{"compound": "Si", "space_group": "Fd-3m, cubic", "system": "ordered Zn-for-Si substitution (1 per 16 Si sites), neutral Si15Zn cell of symmetry F-43m, in tension along [111], other stresses relaxed", "method": "r²SCAN", "distance between the Si-Si neighbours that the load stretches most (at 12.5% tensile strain) [Å]": 2.597, "distance between the Si-Si neighbours that the load stretches most (at 15% tensile strain) [Å]": 2.669, "distance between the Si-Si neighbours that the load stretches most (at 17.5% tensile strain) [Å]": 2.755, "distance between the Si-Si neighbours that the load stretches most (at 20% tensile strain) [Å]": 2.868, "distance between the Si-Si neighbours that the load stretches most (at 22.5% tensile strain) [Å]": 3.004}
{"compound": "HF on a tetragonal MoSi2(110) surface terminated by both Mo and Si atoms", "method": "RPBE//rev-vdW-DF2", "remark": "the same calculation in rev-vdW-DF2 missed its lab check on binding energies", "harmonic free energy of adsorption at 10 Pa (200 °C) [eV]": 0.91, "harmonic free energy of adsorption at 10 Pa (300 °C) [eV]": 1.11, "harmonic free energy of adsorption at 10 Pa (400 °C) [eV]": 1.31}
{"compound": "H solute atom in the Σ9 (221)/[1-10] symmetric tilt GB of face-centred cubic Ir", "system": "one solute atom per 0.89 nm²", "method": "r²SCAN", "remark": "not checked against measurements", "free-surface segregation energy from an interstitial site in bulk Ir (negative if bound) (solute at its most stable site on either fracture surface) [eV]": -1.69}
{"compound": "Lu-Ru compound LuRu", "space_group": "Pm-3m, cubic", "system": "r2SCAN structure", "method": "LAK", "mean Fermi velocity [×10⁵ m/s]": 7.98}
{"compound": "(2×1)-reconstructed Si(100) with each dimer atom capped by a single H compared with amorphous SiO2 bearing 4.1 OH/nm²", "system": "initial uptake of Si2Cl6 with no inhibitor, precursor at 10 Pa", "method": "transition-state theory on rev-vdW-DF2//r2SCAN+rVV10 (no better than guessing on published processes)", "remark": "this method missed its lab check on sticking probabilities; first steps on ideal surfaces, not a film's selectivity; one patch of a glass that a learned potential made; the limits are for a further step that takes 1 s or no time; the slab has a lower form; this approach missed its lab check on selectivity; uptake on SiO2 may be too low", "lower limit of log10 of the uptake rate on H-terminated Si over that on SiO2 (250 °C)": -9.7, "lower limit of log10 of the uptake rate on H-terminated Si over that on SiO2 (400 °C)": -7.3, "lower limit of log10 of the uptake rate on H-terminated Si over that on SiO2 (550 °C)": -5.8, "upper limit of log10 of the uptake rate on H-terminated Si over that on SiO2 (250 °C)": -6.6, "upper limit of log10 of the uptake rate on H-terminated Si over that on SiO2 (400 °C)": -4.9, "upper limit of log10 of the uptake rate on H-terminated Si over that on SiO2 (550 °C)": -3.8}
{"compound": "β-Si3N4(0001) (6.0 NH2/nm², 6.0 NH/nm²)", "system": "Hf atom (in F5H5HfN3W; bonded to 3 N and F, and to 3 N of the surface) of the adsorbed product of the step Hf-N-H* + WF6 → Hf-N-WF5* + HF (earlier: HfCl4 binds at N-H and loses Cl as HCl, then NH3 replaces the grafted group's Cl with NH2, releasing HCl (three times)), coverage 0.67 per nm²", "method": "PBEsol ΔSCF on r2SCAN+rVV10 geometries", "remark": "its lab check passed, but had no case like this; its calibration, in a metal, may not carry over; the product may have lower forms; less sure for a transition metal in a compound", "core-level Hf 4f7/2 binding energy (from the vacuum level of the adsorbate-free surface, calibrated to one measured line) [eV]": 19.49}
{"compound": "an isolated pair of neutral Al and Br atoms", "system": "lowest electronic state found, positive if the Br end is positive", "method": "scalar-relativistic r2SCAN", "dipole moment (1.1 Å apart) [D]": 2.84, "dipole moment (1.2 Å apart) [D]": 2.76, "dipole moment (1.3 Å apart) [D]": 2.68, "dipole moment (1.4 Å apart) [D]": 2.59, "dipole moment (1.5 Å apart) [D]": 2.43, "dipole moment (1.6 Å apart) [D]": 2.19}
{"compound": "clean (-111) face of ZrO2 in the monoclinic phase", "system": "etch step PF3(g) → F (on 1 Zr) + PF2 (on 1 O and 2 Zr) (PF3 breaking its P-F bond), 1.33 nm² cell", "method": "RPBE//r2SCAN+rVV10", "remark": "not checked against measurements; the path starts from an adduct; the saddle covers only a later part of the step", "activation barrier (from the adsorbed state) [eV]": -0.04, "transition-state energy (relative to the separated reactants) [eV]": -0.14, "overall barrier (largest rise from any state to a later one) [eV]": 0.00}
{"compound": "polar orthorhombic ZrO2 (space group 29) with cation-site Sr at 3.12% and compensating O vacancies on 1.56% of the O sublattice", "system": "(001) film at 0% biaxial strain, one quasi-random Zr31SrO63 cell, uniform polarization reversal with the polar and spacer layers swapping roles", "method": "LDA", "remark": "not checked against measurements", "switching barrier [meV per formula unit]": 44.1, "energy of the reversed state relative to the start, with the dopants left in place [meV per formula unit]": 22.4, "spontaneous polarization (half the charge switched along c) [μC/cm²]": 51.4}
{"compound": "an isolated pair of neutral B and Pt atoms", "system": "lowest electronic state found, the interaction energy over the bare nuclei's repulsion", "method": "scalar-relativistic r2SCAN", "remark": "not checked against measurements; lacks spin-orbit coupling, which matters here", "screening function (1.4 Å apart)": -0.000533, "screening function (1.5 Å apart)": -0.00116}
{"compound": "CH2CNCH2 adsorbed on Al-terminated RuAl(100)", "method": "RPBE//rev-vdW-DF2", "remark": "the same calculation in rev-vdW-DF2 missed its lab check", "formation energy (against CH4(g), NH3(g) and H2(g)) [eV]": 4.20}
{"compound": "Ca + Au system (two neutral atoms in free space)", "system": "lowest electronic state found, head-on collision, by centre-of-mass energy", "method": "scalar-relativistic LDA", "remark": "not checked against measurements", "distance of closest approach (at 1000 eV) [Å]": 0.631, "distance of closest approach (at 3000 eV) [Å]": 0.4466}
{"compound": "wurtzite ZnO alloyed with Mg at 33.3% of the cation sites", "system": "(0001) film at -2% biaxial strain, one quasi-random Zn32Mg16O48 cell", "method": "r2SCAN+rVV10", "mean Bader charge of Zn [e]": 1.28, "mean Bader charge of Mg [e]": 1.73, "mean Bader charge of O [e]": -1.43}
{"compound": "titanium silicide (TiSi2)", "space_group": "Cmcm, orthorhombic", "system": "F at a vacancy trap on the Ti sublattice, F next to 1 Si, host Si displaced off the lattice sites", "method": "RPBE on rescaled r2SCAN geometries", "remark": "not checked against measurements", "binding energy of interstitial F to the vacancy (positive if they attract, without zero-point energy) [eV]": 1.78, "binding energy of interstitial F to the vacancy (positive if they attract, with zero-point energy from r2SCAN) [eV]": 1.78}
{"compound": "CuAu-I ordered InGaAs2", "space_group": "P-4m2", "system": "C on As's site next to interstitial H, In and Ga in alternate (001) planes (the real alloy is mostly random), charge 0, atom: As with 2 Ga at 2.41 to 2.51 Å and 2 In at 2.65 to 2.66 Å, 3.4 Å from the defect", "method": "r2SCAN ΔSCF", "remark": "such values missed their lab check; one k-point can split like atoms by about 0.3 eV", "core-level As 3d binding-energy shift (relative to the perfect crystal) [eV]": 0.21, "initial-state part of the As 3d shift (relative to the perfect crystal) [eV]": 0.22, "final-state (screening) part of the As 3d shift (relative to the perfect crystal) [eV]": -0.01}
{"compound": "aqueous acid–base equilibrium [RuF(OH)3(H2O)2] ⇌ H⁺ + [RuF(OH)4(H2O)]⁻", "method": "ωB97M-V/C-PCM//B3LYP-D4 with no outer waters and a literature proton hydration energy", "remark": "the same calculation in ωB97M-V/SMD missed its lab check", "pKa at 25 °C": 6.0}